Computed values

GaN, boron-for-gallium substitution neighboring a scandium-for-gallium substitution, charge +1, Cs symmetry, local vibrational mode: the 2nd highest of 8 by r2SCAN meta-GGA → fraction of the mode's kinetic energy localized on the defect's B atom 0.67, KE(N)/KE(mode) for N at 1.53 Å from defect B (higher ratio of 2 such atoms) 0.13, fraction of the mode's kinetic energy on an N atom 1.53 Å from the defect's B (smaller fraction of 2 such atoms) 0.13, modal KE fraction (N neighbour, 1.49 Å from defect B) 0.02, angle of the mode eigenvector to the crystallographic c axis at the defect's boron atom 90 °